According to PET-MAD-S 1.6 (machine-learned potential), monoclinic ordered CsAu3Se1.5S0.5 (Cm) (remark: without LO-TO splitting) has a top optical phonon of 318 cm-1. At the DFT-LDA level, monoclinic ordered PbS0.25Se0.25Te0.5 (Pm) (remark: without LO-TO splitting) shows a top optical phonon of 191 cm-1. According to PET-OMat-S (machine-learned potential), monoclinic Cu2HgSSeSiTe2 (Cm) (remark: without LO-TO splitting) has a top optical phonon of 437 cm-1. According to SevenNet-0+D3(BJ) (machine-learned potential), rhombohedral As6In7P (R3m) (-1% strain applied along the [11-20] axis) (remark: without LO-TO splitting) has a top optical phonon of 314 cm-1.